{"compound": "low-density a-InGaZnO4 (ρ = 4.75 g/cm³)", "system": "Zn atom (bonded to 4 O; 3.71 Å from the defect) at an O vacancy holding one H (charge +1; as H on metal; the missing O was bonded to 2 Ga and 1 Zn; nearest metals Zn at 2.0 Å, Ga at 2.5 Å, Ga at 3.3 Å, In at 3.6 Å and In at 3.7 Å)", "method": "DFT (r2SCAN)", "remark": "such values missed their lab check; a learned potential made the glass; includes a lasting rearrangement of the glass; the sign means little, as η is near 1", "quadrupole coupling C_Q of ⁶⁷Zn [MHz]": -28.3, "field-gradient asymmetry η": 0.92}